Simulation summary

With DFT (LDA), we obtain for K2Ga2S3Se (R3m) a D(E) averaged from about 0.2 eV below to about 0.2 eV above EF of 0.554 states/eV per atom.

Calculations on φ-AgIn2 (I4/mcm) (+1.5% strain along the [001] axis, no transverse cell relaxation) with r2SCAN+SOC yield a D(E) averaged from about 0.2 eV below to about 0.2 eV above EF of 0.378 states/eV per atom.

With HSE12s, we obtain for C40 tantalum disilicide a D(E) averaged from about 0.2 eV below to about 0.2 eV above EF of 0.270 states/eV per atom.

Calculations on HfTiGe (P4/nmm) ((110) biaxial strain, ε = +3%) with DFT (r2SCAN) yield a D(E) averaged from about 0.2 eV below to about 0.2 eV above EF of 0.750 states/eV per atom and a mean biaxial stress (tension positive) of 8.427 GPa.

Calculations on Sr2IrInO6 (C2/m) (+0.75% biaxial strain in the (001) plane) with DFT (r2SCAN) yield a D(E) averaged from about 0.2 eV below to about 0.2 eV above EF of 0.411 states/eV per atom, a near-EF spin polarization of -99.98 %, a max. atomic spin moment ms of 1.163 μ_B, a strain energy Es of 0.791 meV per atom and a mean biaxial stress (tension positive) of 1.163 GPa.

Calculations on Cd2MnO3 (P-3m1) with DFT (PBEsol) yield a D(E) averaged from about 0.2 eV below to about 0.2 eV above EF of 0.237 states/eV per atom, a near-EF spin polarization of 85.16 % and a max. atomic spin moment ms of 4.020 μ_B.

Calculations on LaFeC2 (Cc) with r2SCAN+rVV10 yield a D(E) averaged from about 0.2 eV below to about 0.2 eV above EF of 0.395 states/eV per atom, a near-EF spin polarization of -30.10 % and a max. atomic spin moment ms of 1.655 μ_B.

With SG4, we obtain for Ag2Cu2Al (Imm2) (-3% uniaxial strain along [100], other dimensions held) a D(E) averaged from about 0.2 eV below to about 0.2 eV above EF of 0.273 states/eV per atom.